{"compound": "O66.67Si33.33 glass", "system": "Ge_{Si} defect", "method": "HSE", "remark": "this method missed its lab check; a learned potential made the glass; HSE06 spreads holes too much in silica", "σ[ε_vert(+1→0) − E_VBM] over sites [eV]": 0.34, "σ[ε_vert(-1→0) − E_VBM] over sites [eV]": 0.19, "σ[ε_vert(-2→-1) − E_VBM] over sites [eV]": 0.54}
{"compound": "Hf16.67O66.67Si16.67 glass", "system": "Al_{i} defect", "method": "HSE", "remark": "this method missed its lab check; a learned potential made the glass; only 3 of 6 sites gave a value", "σ[ε_vert(+2→+1) − E_VBM] over sites [eV]": 0.26}